C14H10N4O6Zn (space group P-1, No. 2) | r²SCAN+rVV10 | electron density of states mass: 2.2 m_e | effective density of conduction states at 300 K: 8e+19 per cm³ | distance to the next conduction band: 0.03 eV | hole density of states mass: 18 m_e | effective density of valence states at 300 K: 1.9e+21 per cm³ | distance to the next valence band: 0.15 eV
C18H18O6Zn (space group C2) | r²SCAN+rVV10 | electron density of states mass: 7.1 m_e | effective density of conduction states at 300 K: 4.7e+20 per cm³ | distance to the next conduction band: 0.06 eV | hole mass: 3.5 m_e | hole density of states mass: 6.7 m_e | effective density of valence states at 300 K: 4.3e+20 per cm³
Cl6CsPu (space group C2/m, No. 12) | r²SCAN+rVV10 | electron density of states mass: 27 m_e | effective density of conduction states at 300 K: 3.6e+21 per cm³ | distance to the next conduction band of its spin: 0.16 eV | hole mass: 9.9 m_e | hole density of states mass: 11 m_e | effective density of valence states at 300 K: 8.6e+20 per cm³
C13H14BrNO3S (space group P-1) | r²SCAN+rVV10 | electron density of states mass: 4.1 m_e | effective density of conduction states at 300 K: 2.1e+20 per cm³ | distance to the next conduction band: 0.04 eV | hole mass: 6.1 m_e | hole density of states mass: 9.0 m_e | effective density of valence states at 300 K: 6.8e+20 per cm³
C6H3ClN2O5 (space group P2_1, No. 4) | r²SCAN+rVV10 | electron density of states mass: 7.1 m_e | effective density of conduction states at 300 K: 4.7e+20 per cm³ | distance to the next conduction band: 0.00 eV | hole mass: 2.0 m_e | hole density of states mass: 3.7 m_e | effective density of valence states at 300 K: 1.8e+20 per cm³
FrKNaSb (space group P-3m1, No. 164) | r²SCAN+rVV10 | electron density of states mass: 0.15 m_e | effective density of conduction states at 300 K: 1.4e+18 per cm³ | distance to the next conduction band: 1.83 eV | hole mass: 2.9 m_e | hole density of states mass: 5.1 m_e | effective density of valence states at 300 K: 2.9e+20 per cm³
Ca2Cl2F5Rb3 (space group I4/mmm, No. 139) | DFT-r2SCAN | electron density of states mass: 0.48 m_e | effective density of conduction states at 300 K: 8.4e+18 per cm³ | distance to the next conduction band: 0.94 eV | hole mass: 3.2 m_e | hole density of states mass: 8.0 m_e | effective density of valence states at 300 K: 5.7e+20 per cm³
ScTe2Tl (space group R-3m, No. 166) | r²SCAN+rVV10 | electron density of states mass: 3.4 m_e | effective density of conduction states at 300 K: 1.6e+20 per cm³ | distance to the next conduction band: 0.43 eV | hole mass: 0.19 m_e | hole density of states mass: 0.20 m_e | effective density of valence states at 300 K: 2.3e+18 per cm³
rock-salt MnO | r²SCAN+U | electron density of states mass: 0.31 m_e | effective density of conduction states at 300 K: 4.4e+18 per cm³ | distance to the next conduction band of its spin: 2.41 eV | hole mass: 1.2 m_e | hole density of states mass: 2.5 m_e | effective density of valence states at 300 K: 9.6e+19 per cm³
CsF6PbRh (space group Imma, No. 74) | DFT-r2SCAN | electron density of states mass: 8.0 m_e | effective density of conduction states at 300 K: 5.7e+20 per cm³ | distance to the next conduction band: 0.98 eV | hole mass: 2.2 m_e | hole density of states mass: 2.0 m_e | effective density of valence states at 300 K: 7.1e+19 per cm³
C4H7N3O3 (space group P2_1/c, No. 14) | r²SCAN+rVV10 | electron density of states mass: 8.4 m_e | effective density of conduction states at 300 K: 6.1e+20 per cm³ | distance to the next conduction band: 0.00 eV | hole density of states mass: 34 m_e | effective density of valence states at 300 K: 4.9e+21 per cm³ | distance to the next valence band: 0.00 eV
AgS3ScSn (space group Cmcm, No. 63) | DFT-r2SCAN | electron density of states mass: 2.4 m_e | effective density of conduction states at 300 K: 9.4e+19 per cm³ | distance to the next conduction band: 0.00 eV | hole mass: 0.74 m_e | hole density of states mass: 1.3 m_e | effective density of valence states at 300 K: 3.6e+19 per cm³